Computed values

Ba2Ni3O8 (C2/m) / r2SCAN+U with spin–orbit coupling (remark: The undoped crystal's own electrons and holes change the coefficient by 10 μV/K or more up to 10¹⁸ per cm³ at 600 K and up to 10¹⁹ at 900 K, and the second set's often at heavier doping and lower temperature too. Those values hang on the gap, and on giving electrons and holes the same relaxation time. HSE06 gives these bands a gap of 2.23 eV) / intrinsic carrier density at 600 K 1.1e+17 cm⁻³ / intrinsic carrier density at 900 K 4.7e+18 cm⁻³
Sr₄Bi₂S (Cmce) / HSE06 with spin–orbit coupling / intrinsic carrier density at 300 K 1.1e+13 cm⁻³ / intrinsic carrier density at 600 K 1.8e+16 cm⁻³ / intrinsic carrier density at 900 K 3.4e+17 cm⁻³
Ni₃Ga₇ (Im-3m) / HSE06 with spin–orbit coupling / intrinsic carrier density at 300 K 3e+21 cm⁻³ / intrinsic carrier density at 600 K 3e+21 cm⁻³ / intrinsic carrier density at 900 K 3.1e+21 cm⁻³
CdZnSn2Sb4 (I-4) / r2SCAN with spin–orbit coupling (remark: The undoped crystal's own electrons and holes change the coefficient by 10 μV/K or more up to 10¹⁹ per cm³ at 300 K, up to 10¹⁹ at 600 K and up to 10²⁰ at 900 K, and the second set's often at heavier doping and lower temperature too. Those values, of which some even have their sign reversed, hang on the gap, and on giving electrons and holes the same relaxation time. r2SCAN usually makes a gap too narrow) / intrinsic carrier density at 300 K 6.6e+17 cm⁻³ / intrinsic carrier density at 600 K 5e+18 cm⁻³ / intrinsic carrier density at 900 K 1.5e+19 cm⁻³
MgGaAlTe₄ (I-4) / HSE06 with spin–orbit coupling / intrinsic carrier density at 900 K 4.1e+14 cm⁻³
Ag2PbGeS4 (Ama2) / HSE06 with spin–orbit coupling / intrinsic carrier density at 900 K 2.2e+15 cm⁻³
WO₃ (Pm-3m) / r2SCAN with spin–orbit coupling (remark: The undoped crystal's own electrons and holes change the coefficient by 10 μV/K or more up to 10¹⁸ per cm³ at 600 K and up to 10²⁰ at 900 K, and the second set's often at heavier doping and lower temperature too. Those values, of which some even have their sign reversed, hang on the gap, and on giving electrons and holes the same relaxation time. r2SCAN usually makes a gap too narrow. HSE06 gives these bands a gap of 1.51 eV) / intrinsic carrier density at 600 K 1.7e+17 cm⁻³ / intrinsic carrier density at 900 K 3.8e+18 cm⁻³
ordered Cd₀.₇₅Zn₀.₂₅Te (P-43m) / HSE06 with spin–orbit coupling / intrinsic carrier density at 900 K 2.6e+15 cm⁻³
TaCoSi (Pnma) / HSE06 with spin–orbit coupling / intrinsic carrier density at 300 K 7e+20 cm⁻³ / intrinsic carrier density at 600 K 8.1e+20 cm⁻³ / intrinsic carrier density at 900 K 9.8e+20 cm⁻³
Zr2RuPtSb2 (I-42d) / r2SCAN with spin–orbit coupling (remark: The undoped crystal's own electrons and holes change the coefficient by 10 μV/K or more up to 10¹⁸ per cm³ at 900 K, and the second set's often at heavier doping and lower temperature too. Those values hang on the gap, and on giving electrons and holes the same relaxation time. HSE06 gives these bands a gap of 1.59 eV) / intrinsic carrier density at 600 K 5.4e+14 cm⁻³ / intrinsic carrier density at 900 K 1e+17 cm⁻³
BeAs₂ (P2₁/c) / HSE06 with spin–orbit coupling / intrinsic carrier density at 900 K 2.3e+16 cm⁻³
D022 VAl₃ (I4/mmm) / r2SCAN with spin–orbit coupling (remark: The undoped crystal's own electrons and holes change the coefficient by 10 μV/K or more up to 10²¹ per cm³ at 300 K, up to 10²¹ at 600 K and up to 10²¹ at 900 K, and the second set's often at heavier doping and lower temperature too. Those values hang on the overlap, and on giving electrons and holes the same relaxation time. HSE06 gives these bands no gap) / intrinsic carrier density at 300 K 3.3e+20 cm⁻³ / intrinsic carrier density at 600 K 4.6e+20 cm⁻³ / intrinsic carrier density at 900 K 6.3e+20 cm⁻³
BaCaZnTe₃ (Cmcm) / r2SCAN with spin–orbit coupling / intrinsic carrier density at 900 K 6.4e+15 cm⁻³
Ca₂ZnN₂ (I4/mmm) / r2SCAN with spin–orbit coupling (remark: The undoped crystal's own electrons and holes change the coefficient by 10 μV/K or more up to 10¹⁹ per cm³ at 900 K, and the second set's often at heavier doping and lower temperature too. Those values hang on the gap, and on giving electrons and holes the same relaxation time. r2SCAN usually makes a gap too narrow. HSE06 gives these bands a gap of 1.63 eV) / intrinsic carrier density at 600 K 2.2e+16 cm⁻³ / intrinsic carrier density at 900 K 9.8e+17 cm⁻³
Ag₂InGaTe₂Se₂ (C2) / HSE06 with spin–orbit coupling / intrinsic carrier density at 600 K 7.3e+14 cm⁻³ / intrinsic carrier density at 900 K 4e+16 cm⁻³
Bi2Sn5S8 (P-3m1) / r2SCAN with spin–orbit coupling (remark: The undoped crystal's own electrons and holes change the coefficient by 10 μV/K or more up to 10²⁰ per cm³ at 300 K, up to 10²⁰ at 600 K and up to 10²⁰ at 900 K, and the second set's often at heavier doping and lower temperature too. Those values hang on the overlap, and on giving electrons and holes the same relaxation time. r2SCAN can close a real gap. HSE06 gives these bands no gap) / intrinsic carrier density at 300 K 1e+20 cm⁻³ / intrinsic carrier density at 600 K 1.3e+20 cm⁻³ / intrinsic carrier density at 900 K 1.7e+20 cm⁻³
Li3CuO3 (P42/mnm) / r2SCAN with spin–orbit coupling (remark: The undoped crystal's own electrons and holes change the coefficient by 10 μV/K or more up to 10¹⁸ per cm³ at 900 K, and the second set's often at heavier doping and lower temperature too. Those values hang on the gap, and on giving electrons and holes the same relaxation time. r2SCAN usually makes a gap too narrow. HSE06 gives these bands a gap of 2.91 eV; The holes are so heavy that they may hop rather than move in bands, which the calculation assumes) / intrinsic carrier density at 900 K 1.2e+17 cm⁻³
vacancy-ordered double perovskite Cs₂SnI₆ / HSE06 with spin–orbit coupling / intrinsic carrier density at 600 K 7.8e+16 cm⁻³ / intrinsic carrier density at 900 K 1.3e+18 cm⁻³
Ag₂TeSe₂S (Cc) / HSE06 with spin–orbit coupling / intrinsic carrier density at 600 K 5.5e+14 cm⁻³ / intrinsic carrier density at 900 K 7.8e+16 cm⁻³
Ba₂Ca₂P₂Se (I4/mmm) / r2SCAN with spin–orbit coupling (remark: The undoped crystal's own electrons and holes change the coefficient by 10 μV/K or more up to 10¹⁸ per cm³ at 600 K and up to 10¹⁹ at 900 K, and the second set's often at heavier doping and lower temperature too. Those values, of which some even have their sign reversed, hang on the gap, and on giving electrons and holes the same relaxation time. r2SCAN usually makes a gap too narrow. HSE06 gives these bands a gap of 1.00 eV) / intrinsic carrier density at 600 K 1e+17 cm⁻³ / intrinsic carrier density at 900 K 1.8e+18 cm⁻³
MgNi₂H₃ (Cmce) / r2SCAN with spin–orbit coupling (remark: The undoped crystal's own electrons and holes change the coefficient by 10 μV/K or more up to 10²⁰ per cm³ at 300 K, up to 10²¹ at 600 K and up to 10²¹ at 900 K, and the second set's often at heavier doping and lower temperature too. Those values hang on the overlap, and on giving electrons and holes the same relaxation time. r2SCAN can close a real gap) / intrinsic carrier density at 300 K 4.5e+21 cm⁻³ / intrinsic carrier density at 600 K 4.5e+21 cm⁻³ / intrinsic carrier density at 900 K 4.6e+21 cm⁻³
TaSe₃ (P2₁/m) / HSE06 with spin–orbit coupling / intrinsic carrier density at 300 K 4.5e+19 cm⁻³ / intrinsic carrier density at 600 K 1.1e+20 cm⁻³ / intrinsic carrier density at 900 K 1.8e+20 cm⁻³
TlPbI₃ (Cmcm) / r2SCAN with spin–orbit coupling / intrinsic carrier density at 900 K 2.4e+15 cm⁻³
ZrRhBi (F-43m) / HSE06 with spin–orbit coupling / intrinsic carrier density at 600 K 1.1e+15 cm⁻³ / intrinsic carrier density at 900 K 1.1e+17 cm⁻³
Cs₂Se₃ (Cmc2₁) / HSE06 with spin–orbit coupling / intrinsic carrier density at 900 K 1.2e+16 cm⁻³
Bi6MoO12 (R-3) / r2SCAN with spin–orbit coupling / intrinsic carrier density at 900 K 3.3e+15 cm⁻³
Ba₂SrTe₃ (P-3m1) / r2SCAN with spin–orbit coupling / intrinsic carrier density at 900 K 2e+15 cm⁻³
ordered InTe₀.₅Se₀.₅ (P-6m2) / r2SCAN with spin–orbit coupling (remark: The undoped crystal's own electrons and holes change the coefficient by 10 μV/K or more up to 10¹⁸ per cm³ at 600 K and up to 10¹⁹ at 900 K, and the second set's often at heavier doping and lower temperature too. Those values, of which some even have their sign reversed, hang on the gap, and on giving electrons and holes the same relaxation time. r2SCAN usually makes a gap too narrow. HSE06 gives these bands a gap of 0.59 eV) / intrinsic carrier density at 300 K 3.6e+15 cm⁻³ / intrinsic carrier density at 600 K 3e+17 cm⁻³ / intrinsic carrier density at 900 K 1.9e+18 cm⁻³
Y₂Se₂S (Cmcm) / HSE06 with spin–orbit coupling / intrinsic carrier density at 600 K 1.5e+14 cm⁻³ / intrinsic carrier density at 900 K 1.8e+16 cm⁻³
PbBi₄Te₇ (P-3m1) / r2SCAN with spin–orbit coupling (remark: The undoped crystal's own electrons and holes change the coefficient by 10 μV/K or more up to 10¹⁹ per cm³ at 300 K, up to 10²⁰ at 600 K and up to 10²⁰ at 900 K, and the second set's often at heavier doping and lower temperature too. Those values, of which some even have their sign reversed, hang on the gap, and on giving electrons and holes the same relaxation time. r2SCAN usually makes a gap too narrow. HSE06 gives these bands a gap of 0.07 eV) / intrinsic carrier density at 300 K 2.1e+18 cm⁻³ / intrinsic carrier density at 600 K 1.5e+19 cm⁻³ / intrinsic carrier density at 900 K 3.9e+19 cm⁻³
Zn₂Sn₂AsP₃ (C2) / HSE06 with spin–orbit coupling / intrinsic carrier density at 900 K 4e+15 cm⁻³
NdIrSi₃ (I4mm) / r2SCAN with spin–orbit coupling (remark: The undoped crystal's own electrons and holes change the coefficient by 10 μV/K or more up to 10²¹ per cm³ at 300 K, up to 10²¹ at 600 K and up to 10²¹ at 900 K, and the second set's often at heavier doping and lower temperature too. Those values hang on the overlap, and on giving electrons and holes the same relaxation time. In the DFT code and without spin-orbit coupling, HSE06 gives these bands no gap) / intrinsic carrier density at 300 K 3.3e+21 cm⁻³ / intrinsic carrier density at 600 K 3.3e+21 cm⁻³ / intrinsic carrier density at 900 K 3.4e+21 cm⁻³